First-principles data

According to PET-MAD-S 1.6 (machine-learned potential), Ga3NAs2 (space group No. 156) (remark: without LO-TO splitting) has a top zone-centre optical mode of 579 cm^-1.
According to PW91, Sr2InVO6 (space group Fm-3m) has an electron band mass of 2.07 mₑ.